formula	space group	system	theory	remark	result
RuAl	Pm-3m	free-standing 1.9 nm thick (110) film, 9 atomic layers, with 7.9 O atoms/nm² adsorbed in an ordered layer on the top face	r²SCAN	magnetic here, unlike the bulk, perhaps spuriously	relaxed interlayer spacing (layers 1 and 2 from the top) 2.172 Å; relaxed interlayer spacing (layers 2 and 3 from the top) 2.110 Å; relaxed interlayer spacing (layers 3 and 4 from the top) 2.118 Å
NiSi	Pnma	free-standing (100) nanofilm (thickness 0.51 nm), 8 atomic layers thick, Si surface and Ni subsurface layers on each side, 0.87 Å apart before relaxation	r²SCAN	-	relaxed interlayer spacing (layers 1 and 2 from the top) 0.796 Å; relaxed interlayer spacing (layers 2 and 3 from the top) 0.042 Å; relaxed interlayer spacing (layers 3 and 4 from the top) 0.821 Å
Co	P63/mmc	free-standing (10-10) nanofilm (thickness 0.64 nm), 6-atomic-layer slab, Co-terminated on both sides with an unrelaxed first interlayer spacing of 0.71 Å	GGA-PBEsol	-	relaxed interlayer spacing (layers 1 and 2 from the top) 0.607 Å; relaxed interlayer spacing (layers 2 and 3 from the top) 1.446 Å; relaxed interlayer spacing (layers 3 and 4 from the top) 0.689 Å
NbSi2	P6222	free-standing (0001) nanofilm (thickness 0.88 nm), 4-atomic-layer-thick film	r²SCAN	-	relaxed interlayer spacing (layers 1 and 2 from the top) 2.191 Å; relaxed interlayer spacing (layers 2 and 3 from the top) 2.206 Å; relaxed interlayer spacing (layers 3 and 4 from the top) 2.191 Å
Mo	Im-3m	free-standing 1.1 nm thick (100) film, 7 atomic layers, with 10.1 H atoms/nm² adsorbed in an ordered layer on the top face	r²SCAN	-	relaxed interlayer spacing (layers 1 and 2 from the top) 1.495 Å; relaxed interlayer spacing (layers 2 and 3 from the top) 1.569 Å; relaxed interlayer spacing (layers 3 and 4 from the top) 1.572 Å
Ag	Fm-3m	free-standing (111) nanofilm (thickness 3.08 nm), 13-atomic-layer-thick film	r²SCAN	-	relaxed interlayer spacing (layers 1 and 2 from the top) 2.360 Å; relaxed interlayer spacing (layers 2 and 3 from the top) 2.351 Å; relaxed interlayer spacing (layers 3 and 4 from the top) 2.356 Å
NbAs	I41md	free-standing (112) nanofilm (thickness 0.45 nm), thickness: 4 atomic layers, surfaces: nonequivalent, top termination: Nb	r²SCAN	-	relaxed interlayer spacing (layers 1 and 2 from the top, negative as they have swapped) -0.431 Å; relaxed interlayer spacing (layers 2 and 3 from the top) 1.946 Å; relaxed interlayer spacing (layers 3 and 4 from the top) 1.021 Å
Al3Sc	Pm-3m	free-standing (111) nanofilm (thickness 1.18 nm), 5-atomic-layer slab, ordered F adsorption on the top side at a coverage of 3.5 × 10¹⁴ atoms/cm²	r²SCAN	-	relaxed interlayer spacing (layers 1 and 2 from the top) 2.382 Å; relaxed interlayer spacing (layers 2 and 3 from the top) 2.377 Å; relaxed interlayer spacing (layers 3 and 4 from the top) 2.383 Å